Relaxed structures from a DFT study of these cases:
- MoO2Cl2 adsorbed on a full inhibitor layer of (dimethylamino)dimethyl(3,3,3-trifluoropropyl)silane (bound by SiMe2(C2H4CF3)(NMe2) + H* → SiC5H10F3* + C2H7N; 2.1 per nm²) on amorphous SiO2 with 4.1 OH per nm²
- the reaction O-H* + MoO2Cl2 → O-MoO2Cl* + HCl at a full inhibitor layer of (dimethylamino)dimethyl(3,3,3-trifluoropropyl)silane (bound by SiMe2(C2H4CF3)(NMe2) + H* → SiC5H10F3* + C2H7N; 2.1 per nm²) on amorphous SiO2 with 4.1 OH per nm²
- the reaction O-[C5H10F3Si]* + MoO2Cl2 → O-MoOCl2(O[C5H10F3Si])* at a full inhibitor layer of (dimethylamino)dimethyl(3,3,3-trifluoropropyl)silane (bound by SiMe2(C2H4CF3)(NMe2) + H* → SiC5H10F3* + C2H7N; 2.1 per nm²) on amorphous SiO2 with 4.1 OH per nm²
- MoO2Cl2 adsorbed on a full inhibitor layer of (dimethylamino)dimethyl(3,3,3-trifluoropropyl)silane (bound by SiMe2(C2H4CF3)(NMe2) + H* → SiC5H10F3* + C2H7N; 2.1 per nm²), less one molecule per cell, on amorphous SiO2 with 4.1 OH per nm²
- the reaction O-H* + MoO2Cl2 → O-MoO2Cl* + HCl at a full inhibitor layer of (dimethylamino)dimethyl(3,3,3-trifluoropropyl)silane (bound by SiMe2(C2H4CF3)(NMe2) + H* → SiC5H10F3* + C2H7N; 2.1 per nm²), less one molecule per cell, on amorphous SiO2 with 4.1 OH per nm²
- the reaction O-[C5H10F3Si]* + MoO2Cl2 → O-MoOCl2(O[C5H10F3Si])* at a full inhibitor layer of (dimethylamino)dimethyl(3,3,3-trifluoropropyl)silane (bound by SiMe2(C2H4CF3)(NMe2) + H* → SiC5H10F3* + C2H7N; 2.1 per nm²), less one molecule per cell, on amorphous SiO2 with 4.1 OH per nm²

They can include metastable forms and reference structures, such as a clean host or a free molecule. Learned potentials proposed many of the starting structures, and made any amorphous part.

A slab (C10Cl2F6H30MoO62Si31), relaxed in r2SCAN+rVV10 with the first 34 atoms held:
142
Lattice="12.0481 0 0 -0.1842 12.0409 0 0 0 27.5" pbc="T T F"
H 6.495 8.504 6
H 1.397 2.37 6.221
H 5.891 4.253 6.189
H 11.44 11.547 6.235
O 0.269 11.591 6.618
O 0.771 2.226 6.933
O 8.161 3.645 7.092
H 10.633 4.226 7.212
Si 6.606 3.958 7.436
Si 6.571 8.685 7.449
Si 0.771 0.764 7.654
O 7.192 10.182 7.743
H 2.94 4.14 7.884
Si 9.444 3.98 8.027
O 5.941 2.668 8.148
O 7.549 7.546 8.092
O 5.076 8.57 8.086
O 2.237 0.405 8.21
O 6.488 5.182 8.481
O 9.145 0.083 8.704
O 11.695 0.874 8.784
O 9.067 5.368 8.81
O 3.884 10.753 8.875
O 9.703 2.679 8.951
Si 7.654 6.183 8.968
Si 7.948 10.878 9
Si 3.326 0.06 9.347
Si 10.2 1.178 9.301
Si 4.285 9.267 9.312
O 8.806 9.659 9.647
O 2.968 8.441 9.835
O 6.863 11.426 10.101
O 5.329 9.28 10.562
O 2.308 11.819 10.685
Si 3.015 4.304 9.331
O 3.021 5.899 9.468
O 4.468 1.164 9.658
Si 5.362 2.513 9.664
O 4.378 3.743 9.989
O 1.796 3.626 10.161
O 7.309 6.458 10.519
Si 2.859 7.026 10.581
O 6.529 2.615 10.794
O 10.354 1.103 10.903
Si 9.189 9.469 11.215
O 1.418 6.799 11.298
O 10.68 10.004 11.458
O 11.724 3.294 11.561
O 4.135 7.038 11.594
Si 1.293 3.33 11.672
O 9.013 7.955 11.737
Si 7.103 11.483 11.717
O 9.033 3.17 11.76
Si 10.449 2.372 11.915
Si 4.979 8.404 11.921
Si 7.601 2.429 11.996
Si 7.669 7.073 11.962
Si 2.005 0.305 12.127
O 7.963 0.858 12.05
O 8.171 10.351 12.093
O 1.961 1.94 12.207
O 0.313 11.843 12.327
O 6.413 7.957 12.517
O 1.68 4.583 12.669
Si 11.431 10.608 12.747
Si 1.165 6.135 12.757
O 5.869 11.331 12.756
O 3.995 9.263 12.869
O 7.963 5.916 13.037
O 2.738 11.619 13.244
O 11.693 6.168 13.338
O 0.293 9.375 13.266
O 10.749 1.818 13.401
O 7.083 2.78 13.491
O 1.925 7.177 13.766
O 10.375 11.234 13.827
Si 3.371 10.3 13.949
Si 1.147 8.511 14.336
Si 10.263 0.681 14.432
Si 5.954 11.319 14.416
O 9.342 4.224 14.496
Si 8.583 5.663 14.503
O 8.751 1.015 14.836
Si 7.378 1.918 14.861
F 3.698 2.329 14.889
Si 11.261 6.579 14.871
O 9.666 6.832 14.873
O 2.283 9.513 14.877
O 7.09 10.297 14.913
O 4.535 10.761 14.941
O 6.245 0.777 14.978
H 5.551 8.06 14.976
H 10.097 4.142 15.091
H 4.556 6.599 15.101
F 1.793 1.364 15.277
H 1.789 3.969 15.251
H 7.908 10.581 15.339
O 0.03 7.91 15.358
O 7.423 5.629 15.623
H 0.049 0.893 15.711
C 5.123 7.337 15.674
O 11.138 0.823 15.826
C 2.746 2.206 15.82
O 11.617 5.355 15.861
H 7.354 3.808 16.03
O 7.289 2.851 16.163
C 2.143 3.531 16.189
H 4.427 7.889 16.312
O 9.363 10.727 16.525
H 2.966 4.152 16.552
Si 6.497 6.566 16.65
H 8.108 8.423 16.694
F 3.265 1.549 16.863
H 0.279 2.696 16.914
C 1.027 3.432 17.226
H 2.068 6.556 17.275
Cl 0.558 10.882 17.344
H 5.261 4.576 17.368
Si 0.11 5.049 17.413
C 7.572 7.848 17.451
Mo 10.403 11.293 17.732
C 5.839 5.338 17.902
C 1.226 6.428 17.962
H 0.693 7.38 18.008
H 6.972 8.558 18.027
H 9.936 4.189 18.06
H 8.307 7.405 18.126
H 1.423 3.094 18.187
H 6.676 4.805 18.365
C 10.663 4.877 18.498
Cl 9.918 1.231 18.597
H 10.175 5.845 18.637
H 4.175 6.595 18.554
C 4.978 5.989 18.982
H 1.626 6.215 18.957
O 10.133 10.256 19.018
F 3.499 4.15 19.184
H 10.926 4.495 19.487
H 5.569 6.645 19.626
C 4.313 4.984 19.88
F 5.195 4.209 20.532
F 3.54 5.581 20.812

A slab (C10F6H30O60Si31), relaxed in r2SCAN+rVV10 with the first 34 atoms held:
137
Lattice="12.0481 0 0 -0.1842 12.0409 0 0 0 27.5" pbc="T T F"
H 6.495 8.504 6
H 1.397 2.37 6.221
H 5.891 4.253 6.189
H 11.44 11.547 6.235
O 0.269 11.591 6.618
O 0.771 2.226 6.933
O 8.161 3.645 7.092
H 10.633 4.226 7.212
Si 6.606 3.958 7.436
Si 6.571 8.685 7.449
Si 0.771 0.764 7.654
O 7.192 10.182 7.743
H 2.94 4.14 7.884
Si 9.444 3.98 8.027
O 5.941 2.668 8.148
O 7.549 7.546 8.092
O 5.076 8.57 8.086
O 2.237 0.405 8.21
O 6.488 5.182 8.481
O 9.145 0.083 8.704
O 11.695 0.874 8.784
O 9.067 5.368 8.81
O 3.884 10.753 8.875
O 9.703 2.679 8.951
Si 7.654 6.183 8.968
Si 7.948 10.878 9
Si 3.326 0.06 9.347
Si 10.2 1.178 9.301
Si 4.285 9.267 9.312
O 8.806 9.659 9.647
O 2.968 8.441 9.835
O 6.863 11.426 10.101
O 5.329 9.28 10.562
O 2.308 11.819 10.685
Si 3.015 4.3 9.33
O 3.016 5.895 9.472
O 4.469 1.163 9.657
Si 5.362 2.513 9.665
O 4.381 3.745 9.988
O 1.8 3.608 10.152
O 7.318 6.452 10.523
Si 2.854 7.026 10.581
O 6.53 2.611 10.794
O 10.352 1.099 10.9
Si 9.18 9.476 11.221
O 1.411 6.802 11.293
O 11.72 3.295 11.543
O 10.656 10.026 11.496
O 4.131 7.038 11.593
Si 1.287 3.322 11.662
O 9.008 7.964 11.747
Si 7.092 11.5 11.708
O 9.032 3.173 11.754
Si 10.447 2.37 11.913
Si 4.976 8.403 11.922
O 7.969 0.86 12.047
Si 7.602 2.433 11.999
Si 7.671 7.067 11.967
Si 2.002 0.295 12.131
O 8.145 10.348 12.11
O 1.944 1.93 12.21
O 0.314 11.827 12.347
O 6.414 7.957 12.512
O 1.682 4.581 12.649
O 5.846 11.357 12.728
Si 1.164 6.13 12.751
Si 11.415 10.616 12.792
O 3.999 9.263 12.875
O 7.972 5.927 13.057
O 2.742 11.61 13.245
O 11.696 6.155 13.344
O 0.257 9.365 13.306
O 10.754 1.82 13.389
O 7.079 2.778 13.49
O 1.927 7.178 13.752
O 10.374 11.249 13.884
Si 3.372 10.296 13.96
Si 1.143 8.497 14.347
H 7.909 10.253 14.307
Si 5.949 11.322 14.387
Si 10.3 0.724 14.487
O 9.325 4.205 14.505
Si 8.582 5.65 14.525
F 3.622 2.167 14.687
O 8.769 1.05 14.845
H 4.596 6.602 14.844
Si 7.384 1.915 14.864
Si 11.281 6.537 14.89
O 9.684 6.797 14.912
H 5.567 8.085 14.902
O 2.276 9.511 14.882
O 7.123 10.313 14.86
O 4.548 10.752 14.947
O 6.252 0.769 14.964
H 1.416 3.436 15.038
H 10.084 4.101 15.091
O 0.054 7.864 15.381
C 5.092 7.314 15.509
O 7.409 5.615 15.632
F 2.081 1.002 15.687
H 0.047 0.711 15.828
O 11.156 0.917 15.847
C 2.865 2.125 15.794
C 2.027 3.364 15.941
H 2.725 4.207 15.92
O 11.651 5.293 15.851
H 7.317 3.814 16.003
H 4.327 7.806 16.116
O 7.252 2.859 16.157
Si 6.366 6.511 16.586
F 3.679 1.915 16.835
H 7.788 8.502 16.813
H 5.07 4.498 17.143
H 0.47 2.522 17.181
C 1.164 3.367 17.199
H 2.105 6.487 17.271
Si 0.177 4.943 17.382
C 7.368 7.771 17.508
C 5.527 5.297 17.737
C 1.271 6.328 17.962
H 0.732 7.273 18.046
H 1.793 3.242 18.087
H 10.1 3.896 18.057
H 8.192 7.317 18.064
H 4.701 5.847 18.205
H 6.745 8.32 18.219
H 7.147 4.002 18.402
C 10.739 4.684 18.465
H 10.144 5.598 18.541
C 6.403 4.68 18.825
H 1.693 6.088 18.941
F 4.921 2.876 19.233
H 6.931 5.444 19.402
H 11.021 4.388 19.478
C 5.602 3.879 19.815
F 4.689 4.644 20.461
F 6.388 3.33 20.763

A slab (C10F6H30O60Si31), relaxed in r2SCAN+rVV10 with the first 34 atoms held:
137
Lattice="12.0481 0 0 -0.1842 12.0409 0 0 0 27.5" pbc="T T F"
H 6.495 8.504 6
H 1.397 2.37 6.221
H 5.891 4.253 6.189
H 11.44 11.547 6.235
O 0.269 11.591 6.618
O 0.771 2.226 6.933
O 8.161 3.645 7.092
H 10.633 4.226 7.212
Si 6.606 3.958 7.436
Si 6.571 8.685 7.449
Si 0.771 0.764 7.654
O 7.192 10.182 7.743
H 2.94 4.14 7.884
Si 9.444 3.98 8.027
O 5.941 2.668 8.148
O 7.549 7.546 8.092
O 5.076 8.57 8.086
O 2.237 0.405 8.21
O 6.488 5.182 8.481
O 9.145 0.083 8.704
O 11.695 0.874 8.784
O 9.067 5.368 8.81
O 3.884 10.753 8.875
O 9.703 2.679 8.951
Si 7.654 6.183 8.968
Si 7.948 10.878 9
Si 3.326 0.06 9.347
Si 10.2 1.178 9.301
Si 4.285 9.267 9.312
O 8.806 9.659 9.647
O 2.968 8.441 9.835
O 6.863 11.426 10.101
O 5.329 9.28 10.562
O 2.308 11.819 10.685
Si 3.018 4.299 9.33
O 3.015 5.894 9.473
O 4.47 1.164 9.657
Si 5.364 2.512 9.666
O 4.384 3.746 9.988
O 1.802 3.606 10.149
O 7.307 6.455 10.519
Si 2.854 7.026 10.581
O 6.531 2.609 10.798
O 10.355 1.103 10.901
Si 9.175 9.469 11.22
O 1.412 6.805 11.297
O 11.72 3.304 11.538
O 10.655 10.007 11.492
O 4.13 7.04 11.594
Si 1.288 3.322 11.659
O 8.999 7.958 11.748
Si 7.092 11.503 11.707
O 9.036 3.174 11.756
Si 10.453 2.376 11.911
Si 4.975 8.403 11.923
O 7.979 0.859 12.041
Si 7.607 2.431 12.002
Si 7.662 7.062 11.966
Si 1.992 0.294 12.128
O 8.139 10.343 12.109
O 1.939 1.929 12.205
O 0.302 11.825 12.324
O 6.411 7.955 12.519
O 1.687 4.58 12.647
O 5.844 11.372 12.725
Si 1.17 6.128 12.755
Si 11.421 10.605 12.78
O 4.004 9.266 12.88
O 7.962 5.911 13.042
O 2.717 11.6 13.249
O 11.704 6.155 13.35
O 0.275 9.364 13.294
O 10.771 1.824 13.388
O 7.094 2.768 13.498
O 1.935 7.175 13.756
O 10.367 11.227 13.869
Si 3.37 10.297 13.962
H 7.859 10.2 14.225
Si 1.151 8.496 14.343
Si 5.948 11.33 14.384
Si 10.32 0.71 14.456
O 9.346 4.223 14.493
Si 8.581 5.656 14.511
F 3.55 1.823 14.729
O 8.788 1.022 14.828
O 7.122 10.311 14.836
Si 7.412 1.908 14.869
H 1.64 3.513 14.936
Si 11.264 6.555 14.885
O 9.67 6.828 14.871
O 2.282 9.505 14.89
O 4.545 10.766 14.944
O 6.274 0.767 14.981
F 4.258 3.848 15.05
H 5.481 8.042 14.961
H 10.065 4.117 15.129
H 4.558 6.53 15.058
O 0.054 7.875 15.376
C 3.52 2.849 15.596
O 7.417 5.629 15.625
C 5.08 7.291 15.644
O 11.302 0.917 15.737
C 2.111 3.28 15.894
O 11.584 5.329 15.883
H 7.32 3.797 16.035
O 7.336 2.839 16.172
H 1.598 2.405 16.3
H 4.35 7.798 16.281
H 11.252 0.274 16.446
H 2.576 5.326 16.405
Si 6.472 6.569 16.632
H 7.941 8.547 16.595
F 4.172 2.453 16.708
C 2.06 4.466 16.852
Si 0.329 4.987 17.314
H 11.329 2.758 17.407
C 7.542 7.894 17.374
H 5.382 4.527 17.495
H 2.601 4.221 17.772
H 0.96 7.304 17.925
H 8.378 7.463 17.929
C 5.862 5.395 17.959
C 11.419 3.604 18.092
H 6.972 8.527 18.059
H 10.408 3.926 18.355
H 3.962 6.345 18.446
C 0.389 6.499 18.392
H 6.732 5.009 18.502
H 11.435 6.883 18.602
C 4.898 6.064 18.937
H 11.904 3.253 19.005
H 0.859 6.261 19.35
H 5.32 6.973 19.373
F 3.978 4.012 19.705
C 4.526 5.182 20.099
F 5.59 4.874 20.864
F 3.622 5.783 20.904

A slab (C10Cl2F6H30MoO62Si31), relaxed in r2SCAN+rVV10 with the first 34 atoms held:
142
Lattice="12.0481 0 0 -0.1842 12.0409 0 0 0 27.5" pbc="T T F"
H 6.495 8.504 6
H 1.397 2.37 6.221
H 5.891 4.253 6.189
H 11.44 11.547 6.235
O 0.269 11.591 6.618
O 0.771 2.226 6.933
O 8.161 3.645 7.092
H 10.633 4.226 7.212
Si 6.606 3.958 7.436
Si 6.571 8.685 7.449
Si 0.771 0.764 7.654
O 7.192 10.182 7.743
H 2.94 4.14 7.884
Si 9.444 3.98 8.027
O 5.941 2.668 8.148
O 7.549 7.546 8.092
O 5.076 8.57 8.086
O 2.237 0.405 8.21
O 6.488 5.182 8.481
O 9.145 0.083 8.704
O 11.695 0.874 8.784
O 9.067 5.368 8.81
O 3.884 10.753 8.875
O 9.703 2.679 8.951
Si 7.654 6.183 8.968
Si 7.948 10.878 9
Si 3.326 0.06 9.347
Si 10.2 1.178 9.301
Si 4.285 9.267 9.312
O 8.806 9.659 9.647
O 2.968 8.441 9.835
O 6.863 11.426 10.101
O 5.329 9.28 10.562
O 2.308 11.819 10.685
Si 3.002 4.298 9.325
O 2.993 5.89 9.477
O 4.473 1.164 9.66
Si 5.357 2.521 9.669
O 4.367 3.746 9.987
O 1.776 3.582 10.11
O 7.329 6.442 10.529
Si 2.839 7.029 10.58
O 6.516 2.648 10.815
O 10.321 1.08 10.905
Si 9.18 9.48 11.22
O 1.383 6.822 11.273
O 11.696 3.274 11.518
O 10.665 10.012 11.475
Si 1.266 3.314 11.623
O 4.118 7.038 11.589
Si 7.082 11.505 11.705
O 9.031 3.18 11.791
O 8.997 7.976 11.752
Si 10.437 2.349 11.909
Si 4.97 8.396 11.922
Si 7.583 2.46 12.023
Si 7.675 7.059 11.977
Si 1.991 0.298 12.125
O 7.921 0.883 12.064
O 8.157 10.373 12.107
O 1.916 1.93 12.188
O 0.302 11.826 12.32
O 6.405 7.936 12.518
O 1.652 4.587 12.582
Si 1.144 6.135 12.727
O 5.824 11.335 12.7
Si 11.419 10.605 12.772
O 3.991 9.271 12.863
O 8.035 5.928 13.063
O 0.252 9.361 13.301
O 2.72 11.625 13.257
O 10.724 1.853 13.416
O 11.693 6.125 13.359
O 7.115 2.825 13.538
O 1.921 7.185 13.715
F 4.132 2.694 13.798
O 10.361 11.249 13.835
F 4.151 4.854 13.924
Si 3.356 10.296 13.951
Si 1.142 8.493 14.34
H 7.891 10.291 14.268
H 9.941 3.969 14.387
Si 5.918 11.331 14.357
Si 10.296 0.695 14.479
Si 8.519 5.741 14.601
H 1.914 3.546 14.695
C 4.006 3.729 14.653
O 8.736 0.981 14.785
Si 7.378 1.875 14.843
O 7.124 10.375 14.845
O 6.179 0.805 14.879
O 9.139 4.233 14.852
Si 11.323 6.5 14.932
O 9.733 6.779 14.938
O 2.273 9.506 14.873
O 4.53 10.764 14.935
H 5.566 8.326 15.012
H 4.514 6.926 15.252
C 2.716 3.673 15.422
O 0.085 7.849 15.39
F 5.072 3.681 15.488
O 7.319 5.906 15.622
H 2.64 5.815 15.712
O 11.191 0.836 15.805
C 5.128 7.669 15.764
O 11.753 5.269 15.871
H 2.756 2.76 16.021
O 7.398 2.607 16.306
C 2.5 4.904 16.301
H 4.486 8.287 16.395
H 8.119 8.748 16.609
H 10.739 0.973 16.653
H 9.368 4.337 16.663
Si 6.513 6.876 16.704
H 0.431 2.51 17.016
Si 0.805 4.946 17.1
H 3.253 4.925 17.094
C 7.686 8.135 17.4
H 5.42 4.877 17.625
O 7.04 0.26 17.815
C 0.483 3.265 17.804
Mo 7.814 1.742 17.921
O 9.468 1.369 17.989
Cl 9.254 4.55 17.954
H 1.046 7.258 17.961
H 8.498 7.657 17.953
C 5.853 5.778 18.071
H 7.167 8.817 18.078
H 11.616 3.205 18.39
C 0.706 6.3 18.363
H 3.944 6.801 18.371
H 1.32 3.004 18.459
H 6.688 5.445 18.691
H 11.726 6.431 18.708
C 4.819 6.485 18.946
H 1.318 6.058 19.235
H 5.233 7.38 19.418
F 3.704 4.494 19.593
Cl 7.038 2.646 19.839
C 4.305 5.616 20.061
F 3.387 6.26 20.812
F 5.282 5.215 20.894

A slab (C10ClF6H29MoO62Si31), relaxed in r2SCAN+rVV10 with the first 34 atoms held:
140
Lattice="12.0481 0 0 -0.1842 12.0409 0 0 0 27.5" pbc="T T F"
H 6.495 8.504 6
H 1.397 2.37 6.221
H 5.891 4.253 6.189
H 11.44 11.547 6.235
O 0.269 11.591 6.618
O 0.771 2.226 6.933
O 8.161 3.645 7.092
H 10.633 4.226 7.212
Si 6.606 3.958 7.436
Si 6.571 8.685 7.449
Si 0.771 0.764 7.654
O 7.192 10.182 7.743
H 2.94 4.14 7.884
Si 9.444 3.98 8.027
O 5.941 2.668 8.148
O 7.549 7.546 8.092
O 5.076 8.57 8.086
O 2.237 0.405 8.21
O 6.488 5.182 8.481
O 9.145 0.083 8.704
O 11.695 0.874 8.784
O 9.067 5.368 8.81
O 3.884 10.753 8.875
O 9.703 2.679 8.951
Si 7.654 6.183 8.968
Si 7.948 10.878 9
Si 3.326 0.06 9.347
Si 10.2 1.178 9.301
Si 4.285 9.267 9.312
O 8.806 9.659 9.647
O 2.968 8.441 9.835
O 6.863 11.426 10.101
O 5.329 9.28 10.562
O 2.308 11.819 10.685
Si 3.008 4.296 9.325
O 3.005 5.89 9.477
O 4.473 1.162 9.659
Si 5.357 2.517 9.666
O 4.371 3.743 9.989
O 1.783 3.586 10.115
O 7.318 6.442 10.526
Si 2.844 7.028 10.579
O 6.521 2.628 10.804
O 10.33 1.09 10.902
Si 9.168 9.466 11.222
O 1.39 6.819 11.272
O 11.697 3.29 11.515
O 10.651 9.997 11.488
Si 1.264 3.316 11.625
O 4.117 7.042 11.595
Si 7.085 11.507 11.705
O 9.032 3.174 11.772
O 8.988 7.961 11.757
Si 10.442 2.36 11.914
Si 4.971 8.398 11.923
Si 7.596 2.451 12.004
Si 7.664 7.043 11.982
Si 1.983 0.294 12.123
O 7.944 0.874 12.064
O 8.136 10.353 12.111
O 1.905 1.926 12.188
O 0.302 11.804 12.315
O 6.404 7.939 12.521
O 1.661 4.584 12.589
Si 1.155 6.132 12.726
O 5.827 11.371 12.713
Si 11.415 10.592 12.777
O 4.006 9.28 12.873
O 7.99 5.906 13.065
O 11.702 6.14 13.346
O 0.256 9.347 13.302
O 2.714 11.626 13.259
O 10.765 1.809 13.389
O 7.097 2.807 13.512
O 1.935 7.176 13.72
F 4.03 2.631 13.935
O 10.367 11.23 13.853
F 4.101 4.793 14.048
Si 3.358 10.303 13.954
H 7.835 10.211 14.209
Si 1.15 8.483 14.338
Si 5.924 11.345 14.367
Si 10.321 0.693 14.47
O 9.255 4.211 14.65
Si 8.545 5.681 14.577
H 1.803 3.577 14.741
O 8.773 1.018 14.809
Si 7.408 1.885 14.821
C 3.902 3.675 14.775
O 7.127 10.377 14.842
Si 11.292 6.514 14.899
O 9.706 6.792 14.909
O 2.28 9.5 14.875
O 4.527 10.791 14.94
O 6.226 0.8 14.95
H 5.617 8.271 14.978
H 10.065 4.184 15.179
H 4.528 6.915 15.293
O 0.088 7.833 15.386
C 2.583 3.662 15.498
F 4.936 3.603 15.648
O 7.353 5.824 15.63
O 11.225 0.829 15.798
H 2.578 5.804 15.801
C 5.185 7.649 15.763
O 11.653 5.27 15.87
H 2.564 2.742 16.087
O 7.384 2.757 16.209
C 2.389 4.895 16.382
H 4.586 8.305 16.398
H 10.763 1.016 16.627
H 8.195 8.697 16.594
Si 6.572 6.834 16.682
Si 0.679 4.999 17.137
H 0.248 2.568 17.179
H 3.122 4.882 17.194
C 7.779 8.062 17.378
H 5.46 4.861 17.648
Mo 8.238 2.843 17.837
O 9.452 1.663 17.862
C 0.262 3.375 17.914
H 0.847 7.352 17.918
H 8.602 7.551 17.882
O 9.005 4.336 18.006
C 5.901 5.768 18.075
H 7.294 8.721 18.103
H 3.998 6.804 18.345
H 11.343 3.402 18.418
C 0.562 6.394 18.354
H 1.022 3.132 18.663
H 6.737 5.459 18.71
H 11.586 6.486 18.726
C 4.866 6.493 18.933
H 1.207 6.2 19.215
H 5.282 7.393 19.393
Cl 6.829 2.476 19.551
F 3.72 4.527 19.608
C 4.337 5.647 20.059
F 3.426 6.314 20.799
F 5.307 5.242 20.9

A slab (C10F6H30O60Si31), relaxed in r2SCAN+rVV10 with the first 34 atoms held:
137
Lattice="12.0481 0 0 -0.1842 12.0409 0 0 0 27.5" pbc="T T F"
H 6.495 8.504 6
H 1.397 2.37 6.221
H 5.891 4.253 6.189
H 11.44 11.547 6.235
O 0.269 11.591 6.618
O 0.771 2.226 6.933
O 8.161 3.645 7.092
H 10.633 4.226 7.212
Si 6.606 3.958 7.436
Si 6.571 8.685 7.449
Si 0.771 0.764 7.654
O 7.192 10.182 7.743
H 2.94 4.14 7.884
Si 9.444 3.98 8.027
O 5.941 2.668 8.148
O 7.549 7.546 8.092
O 5.076 8.57 8.086
O 2.237 0.405 8.21
O 6.488 5.182 8.481
O 9.145 0.083 8.704
O 11.695 0.874 8.784
O 9.067 5.368 8.81
O 3.884 10.753 8.875
O 9.703 2.679 8.951
Si 7.654 6.183 8.968
Si 7.948 10.878 9
Si 3.326 0.06 9.347
Si 10.2 1.178 9.301
Si 4.285 9.267 9.312
O 8.806 9.659 9.647
O 2.968 8.441 9.835
O 6.863 11.426 10.101
O 5.329 9.28 10.562
O 2.308 11.819 10.685
Si 3.024 4.301 9.332
O 3.025 5.896 9.471
O 4.474 1.163 9.662
Si 5.369 2.512 9.666
O 4.392 3.746 9.992
O 1.813 3.607 10.157
O 7.315 6.457 10.523
Si 2.852 7.025 10.583
O 6.561 2.623 10.779
O 10.342 1.081 10.9
Si 9.184 9.48 11.22
O 1.412 6.79 11.294
O 11.741 3.261 11.543
O 10.658 10.031 11.494
O 4.133 7.041 11.591
Si 1.311 3.318 11.672
O 9.008 7.968 11.738
Si 7.087 11.491 11.708
Si 10.491 2.322 11.927
O 9.07 3.158 11.855
Si 4.968 8.409 11.925
O 7.975 0.852 12.03
Si 7.605 2.416 12.002
Si 7.664 7.086 11.965
Si 2.003 0.291 12.133
O 8.143 10.344 12.111
O 1.969 1.925 12.21
O 0.305 11.84 12.332
O 6.407 7.971 12.518
O 1.689 4.576 12.655
O 5.839 11.365 12.723
Si 1.161 6.123 12.76
Si 11.426 10.615 12.79
O 3.996 9.262 12.885
O 7.957 5.961 13.065
O 11.693 6.141 13.346
O 0.283 9.374 13.289
O 2.722 11.597 13.253
O 10.784 1.799 13.412
O 7.072 2.768 13.485
H 9.298 3.871 13.662
H 5.063 5.469 13.698
O 1.928 7.178 13.748
O 10.384 11.238 13.887
Si 3.361 10.288 13.973
H 7.9 10.261 14.289
Si 1.136 8.491 14.351
Si 5.935 11.335 14.386
Si 10.298 0.702 14.507
O 9.252 4.241 14.553
Si 8.539 5.706 14.559
H 4.852 4.037 14.709
C 4.766 5.125 14.692
O 8.757 1.049 14.798
H 3.712 5.391 14.809
Si 7.369 1.902 14.865
F 3.289 1.957 14.872
Si 11.284 6.508 14.908
O 9.691 6.796 14.933
O 2.274 9.498 14.894
O 7.136 10.369 14.862
O 4.541 10.759 14.946
O 6.21 0.79 14.953
H 0.919 2.97 15.244
H 5.757 8.243 15.175
O 0.039 7.868 15.366
O 7.402 5.729 15.682
H 2.193 4.034 15.797
O 11.101 0.881 15.893
O 11.736 5.309 15.859
H 12.016 0.594 15.965
C 2.611 2.002 16.032
Si 5.781 5.937 16.019
C 1.627 3.137 16.061
C 5.424 7.753 16.091
F 1.984 0.785 16.152
O 7.221 2.811 16.177
H 7.73 3.627 16.213
H 4.354 7.946 16.199
H 5.941 8.248 16.917
F 3.512 2.062 17.02
H 9.768 3.235 17.176
C 0.91 3.291 17.401
Si 11.721 4.714 17.409
H 0.367 2.371 17.636
H 5.655 4.059 17.597
H 9.264 4.868 17.675
H 3.347 5.09 17.683
C 5.526 5.14 17.693
C 10.02 4.088 17.809
H 1.642 3.43 18.203
C 4.166 5.447 18.313
H 1.151 6.5 18.282
H 6.319 5.498 18.359
C 0.172 6.093 18.547
H 4.019 6.519 18.466
H 11.498 6.912 18.495
H 9.965 3.755 18.848
F 4.073 3.451 19.588
H 0.227 5.758 19.585
C 3.985 4.792 19.657
F 2.772 5.076 20.186
F 4.906 5.204 20.549
